manganese at the coincidence-lattice interface of rhodium (111) with the nitrogen-terminated (0001) face of WC-type TaN (solute coverage 1 atom per 1.00 nm², 16:13 coincidence cell, 13.9° rotation, TaN strained 1.5% and 1.5%) was studied in DFT-r2SCAN (remark: not checked against measurements; an idealized interface, with no sites tried inside the TaN; the host has moments that may be an artifact; the fracture surfaces are metastable), where its free-surface segregation energy of a solute from a substitutional site in bulk Rh to the TaN fracture surface (negative if bound) equals -0.64 eV. An O atom (of a hydroxyl; neighbours Ga at 2.00 Å (which has 5 O), In at 2.19 Å (5 O), In at 2.40 Å (6 O); H at 0.986 Å; 0.99 Å from the defect) at interstitial H (charge +1; as a hydroxyl; nearest metals Ga at 2.5 Å, In at 2.6 Å, Ga at 2.6 Å, In at 2.7 Å and In at 2.9 Å) in amorphous In-Ga-O with In:Ga = 1:2 (broadened by 1 eV, energy scale aligned to the experimental peak of ZnO) was studied in LAK with a full core hole on r2SCAN geometries (remark: such values missed their lab check; a learned potential made the glass), where its oxygen K-edge XAS onset (0.25 Mb cross-section threshold) equals 533.75 eV, its O K-edge XAS centroid (528–548 eV) equals 539.47 eV, its energy of the 1st of 2 peaks in the oxygen K-edge X-ray absorption spectrum equals 535.2 eV and its energy of the 2nd of 2 peaks in the O K-edge XANES equals 537.7 eV. Within DFT-PBEsol, Hf$_{0.25}$Zr$_{0.75}$O$_2$ with the monoclinic P21/c structure, Ga acceptors on 12.5% of the cation sublattice, O-site vacancies (3.12%) providing charge compensation (0 GPa, Zr$_{21}$Hf$_7$Ga$_4$O$_{62}$ quasirandom supercell, single configuration) (remark: not checked against measurements; the polar phase is strongly distorted) is found to have a relative energy with respect to the ferroelectric Pca2_1 phase of -47.1 meV per formula unit. Interstitial He in Ru2Al3 [I4/mmm] (another low site, He next to 1 Al and 1 Ru, 1.14 Å from the nearest ideal Al site) was studied in DFT-r2SCAN, where its partial charge on helium from Bader analysis equals -0.20 e and its V$_{Bader}$(He) equals 4.5 Å³. Within HSE06 ΔSCF on r2SCAN+rVV10 geometries, a Ta atom (in C12H29N3Ta; bonded to 3 N, and to 2 O of the surface) of the adsorbed product of the step O-H* + Ta(NtBu)(NEt2)3 → O-Ta(NtBu)(NEt2)2* + HNEt2 on hydroxylated monoclinic ZrO2(-111), with 4.5 bridging OH per nm² (coverage 0.75 per nm²) (remark: its lab check passed, but had no case like this; its calibration, in a metal, may not carry over; the product may have lower forms; less sure for a transition metal in a compound) is found to have a Ta 4f7/2 binding energy (referenced to the vacuum level of the adsorbate-free surface, calibrated to one measured line) of 29.28 eV. Within LAK on r2SCAN geometries, an H atom (neighbours Ga at 1.73 Å (which has 4 O), Zn at 1.82 Å (3 O); nearest O at 2.55 and 2.92 Å) at an O vacancy holding one H (charge +1; as H on metal; the missing O was bonded to 2 Ga and 1 Zn; nearest metals Zn at 1.9 Å, Ga at 2.0 Å, Ga at 2.4 Å, Zn at 3.2 Å and Ga at 3.3 Å) in amorphous Ga-Zn-O with Ga:Zn = 1:2 (remark: such values missed their lab check, which had only other elements; a learned potential made the glass; the sign means little, as η is near 1) is found to have a ²H quadrupole coupling constant C_Q of 0.038 MHz and a quadrupole asymmetry parameter η of 0.95. Within r2SCAN+rVV10 on rev-vdW-DF2 geometries, an ordered monolayer of the sulfonic acid C6H6O3S (R-SO3H → RSO3* + ½ H2, R = phenyl) on unmodified iridium (111) (4.49 molecules/nm², 2 per cell) (remark: this kind of calculation missed its lab check; such changes were mostly too negative) is found to have a work function shift relative to the uncoated surface of -3.40 eV. Within DD-r2SCAN, a nearest-neighbor Ti$_{Hf}$–N$_{i}$ pair in monoclinic HfO$_2$ (spin magnetic moments of 0 and 1 μB in charge states -1 and -2, respectively, metastable in charge state -1) (remark: one charge is never the lowest (negative U); the host also self-traps holes; such values missed their lab check) is found to have a photoluminescence linewidth at 0 K for recombination of a valence-band hole with the defect in charge state -2 of 0.54 eV. Within PW6B95-D3(BJ)//ωB97X-D3(BJ), the gas-phase ligand exchange Pt(acac)2 + SiH2Cl2 → PtH(acac) + SiHCl2OC(CH3)(CHC(CH3)(O)) (acac: acetylacetonate) (remark: not checked against measurements) is found to have a ΔH$_{rxn}$ at 298 K of 85.4 kJ mol⁻¹. Within rev-vdW-DF2, the band of the rock of CH3 bonded to Si (the lower in wavenumber of 2 such; one mode per cell) at the reacting site after the step O-H* + SiMe3(NEt2) → O-SiMe2(NEt2)* + CH4 on α-cristobalite SiO2(101) with 4.9 single silanols per nm² (1.6 nm² cell) (remark: such values missed their lab check in r2SCAN+rVV10; the product may have lower forms) is found to have a harmonic vibrational frequency of 732 1/cm. oxygen vacancy in amorphous In–Ga–Zn–O (In:Ga:Zn = 3:1:1) (mean of the samples) was studied in r2SCAN + transition-state theory (remark: a learned potential made the glass; not checked against measurements), where its log₁₀(D / cm² s⁻¹) at 100 °C for E$_F$ = E$_{CBM}$, including trapping at q = 0 equals -19.0 and its log₁₀(D / cm² s⁻¹) at 200 °C for E$_F$ = E$_{CBM}$, including trapping at q = 0 equals -15.4. An N atom (in C8H19N2Ta; bonded to 2 C and Ta) of the adsorbed product of the step O-H* + O-Ta(NtBu)(NEt2)2* → (O)2Ta(NtBu)(NEt2)* + HNEt2 (earlier: Ta(NtBu)(NEt2)3 binds at O-H and loses NEt2 as HNEt2) on amorphous InGaZnO$_4$ with 6.9 OH groups/nm² (at a coverage of 0.86/nm²) was studied in PBEsol ΔSCF on r2SCAN+rVV10 geometries (remark: its lab check passed, but had no case like this; one small patch, and a learned potential made the glass; the surface is metastable, as it has a lower form; the product may have lower forms), where its N 1s binding energy (referenced to the vacuum level of the adsorbate-free surface, calibrated to one measured line) equals 402.23 eV. a single Y adatom on bare Ti-terminated TiN(111) was studied in transition-state theory on rev-vdW-DF2 (remark: the same calculation in r2SCAN+rVV10 missed its lab check on barriers; the program warned about an electronic state; only a scale, as the barrier is under 3 kT), where its k$_{hop}$ per path along the easiest direction (T = 25 °C) equals 9.5e+10 s⁻¹, its k$_{hop}$ per path along the easiest direction (T = 100 °C) equals 1.5e+11 s⁻¹, its k$_{hop}$ per path along the easiest direction (T = 250 °C) equals 2.6e+11 s⁻¹ and its k$_{hop}$ per path along the easiest direction (T = 400 °C) equals 3.5e+11 s⁻¹. Within r2SCAN+rVV10, monoclinic Hf$_{0.5}$Zr$_{0.5}$O$_2$, space group P21/c, with Si on 6.25% and Ce on 6.25% of cation sites (0 GPa, Hf$_{14}$Zr$_{14}$Si$_2$Ce$_2$O$_{64}$ quasirandom supercell, single configuration) (remark: not checked against measurements; the monoclinic phase is strongly distorted) is found to have a relative energy with respect to the ferroelectric Pca2_1 phase of -30.2 meV per formula unit. Pb$_{Cd}$ in CdTe (total magnetization (μB): 0 for q = +2, 1 for q = +1) was studied in DD-r2SCAN (remark: such values missed their lab check), where its luminescence band width at 0 K for capture of an electron by the defect with charge +2 equals 0.16 eV. Within DFT-r2SCAN, an O atom (bonded to 3 Ga; 2.08 Å from the defect) at an O vacancy (charge 0; the missing O was bonded to 3 Ga; nearest metals Ga at 1.6 Å, Ga at 1.7 Å, Ga at 2.1 Å, Zn at 2.8 Å and Ga at 3.0 Å) in amorphous Ga-Zn-O with Ga:Zn = 5:1 (remark: such values missed their lab check; a learned potential made the glass) is found to have an oxygen-17 quadrupolar coupling C_Q of 5.07 MHz and a quadrupole asymmetry parameter η of 0.66. Within DFT-HSE06, Ir$_{Al}$ in AlN (charge -1, spin 3/2, about C3v symmetry, nucleus: Al with 4 N at 1.85 to 1.90 Å, 3.2 Å from the atom with the most spin, mean of 3 alike) (remark: the isotropic part lacks core polarization) is found to have an isotropic ²⁷Al HFCC of 2.16 MHz and a ²⁷Al anisotropic hyperfine constant b (A∥ = a + 2b) of 0.45 MHz. an O vacancy in amorphous Ga-Zn oxide (Ga:Zn = 1:5) (150-atom sample no. 1) was studied in HSE06 (relaxed in HSE06) + transition-state theory with r2SCAN prefactors (remark: a learned potential made the glass; not checked against measurements), where its log₁₀(D / cm² s⁻¹) at 100 °C for E$_F$ = E$_{CBM}$, including trapping at q = 0 equals -20.8, its log₁₀(D / cm² s⁻¹) at 200 °C for E$_F$ = E$_{CBM}$, including trapping at q = 0 equals -16.7, its log₁₀(D / cm² s⁻¹) at 300 °C for E$_F$ = E$_{CBM}$, including trapping at q = 0 equals -14.1 and its log₁₀(D / cm² s⁻¹) at 400 °C for E$_F$ = E$_{CBM}$, including trapping at q = 0 equals -12.2. The reaction O-H* + Ni(iPr-amd)2 → O-Ni(iPr-amd)* + HiPr-amd (first ligand exchange; iPr-amd = N,N'-diisopropylacetamidinato) on hydroxylated α-Al2O3(0001), with 15.3 bridging OH per nm² (1.37 nm² cell) was studied in r2SCAN+rVV10 (remark: crowded by its periodic images), where its d(H–N) at the TS (bond formed) equals 1.26 Å, its d(Ni–O) at the TS (bond formed) equals 2.75 Å, its TS bond length of the O–H bond that is cleaved equals 1.28 Å, its TS bond length of the shorter of the two Ni–N bonds that are cleaved equals 1.99 Å, its TS bond length of the longer of the two Ni–N bonds that are cleaved equals 3.09 Å and its lower bound on the TS imaginary frequency equals 956 1/cm. polar orthorhombic Hf$_{0.75}$Zr$_{0.25}$O$_2$ (space group 29) with a cation-site Ge fraction of 6.25% (zero stress, single Hf$_{23}$Zr$_7$Ge$_2$O$_{64}$ SQS, single domain, axis 1 ∥ long axis, axis 3 ∥ P (fluorite reference)) was studied in DFT (LDA) (remark: not checked against measurements), where its elastic stiffness C$_{11}$ equals 358 GPa, its elastic stiffness C$_{22}$ equals 396 GPa, its elastic stiffness C$_{33}$ equals 397 GPa, its elastic stiffness C$_{23}$ equals 139 GPa, its elastic stiffness C$_{13}$ equals 116 GPa and its elastic stiffness C$_{12}$ equals 141 GPa. A Ga atom (neighbours O at 1.81, 1.81, 1.82 and 1.96 Å; nearest metal Ga at 3.10 Å; 3.5 Å from the defect) at an O vacancy with one H 3.0 Å away (charge 0; as H on metal; the missing O was bonded to 3 Ga; the metals nearest to the vacant site are Ga at 1.6 Å, Ga at 1.8 Å, Ga at 2.2 Å, Ga at 3.5 Å and Ga at 3.5 Å) in amorphous In-Ga-O with In:Ga = 1:5 was studied in DFT-r2SCAN (remark: not checked against measurements; a learned potential made the glass; this method's Ga and In couplings were 30 to 70% too small in two measured radicals; the isotropic part lacks core polarization; this form is never the stable one in HSE06), where its isotropic hyperfine coupling a$_{iso}$ of gallium-69 equals 58.2 MHz, its smallest-magnitude principal value of the ⁶⁹Ga hyperfine tensor equals 54.1 MHz, its intermediate-magnitude principal component of the gallium-69 hyperfine interaction equals 54.5 MHz and its largest-magnitude principal value of the ⁶⁹Ga hyperfine tensor equals 66.0 MHz. Within r2SCAN+rVV10, the reaction H2(g) + Cl* → H* + HCl(g) (exchange with a surface group; the molecule's H atom bonds to the surface group's Cl atom, and the rest of the molecule stays on the surface) at a surface Al atom on otherwise clean AlSb(110) (a neighbouring Sb bears H, 1.61 nm² cell) is found to have a d(H–Cl) at the TS (bond formed) of 1.61 Å, a TS bond length of the H–H bond that is cleaved of 0.98 Å, a TS bond length of the Al–Cl bond that is cleaved of 2.79 Å and a lower bound on the TS imaginary frequency of 442 1/cm. Within r2SCAN+rVV10, perovskite BaTiO3 with 2 Ca for Ba and 2 Zr for Ti in 8 formula units (one quasi-random cell, stress-free, space group Cm) (remark: not checked against measurements; its symmetry isn't settled) is found to have an average bond length d$_{av}$ of Zr of 2.074 Å, a smallest nearest-neighbor distance around Zr of 2.026 Å, an effective CN of Zr atoms of 6, a maximum Zr displacement from the ideal position of 0.09 Å and a maximum O displacement from the ideal position of 0.12 Å. A C atom (bonded to H, 2 C and Ru; one of 3 alike) of intact adsorbed (benzene)(1,3-cyclohexadiene)ruthenium on bare Mo(110) (coverage 0.89 per nm²) was studied in r2SCAN on r2SCAN+rVV10 geometries (remark: partly dissociated, with a bond stretched by over 18%; a charge-transfer final state, so the main line may lie higher), where its q$_{Bader}$(C) with the core hole (hole charge included) equals -1.19 e and its number of electrons gained by the adsorbate on core-hole formation from Bader analysis, which overestimates the charge transfer equals 0.89.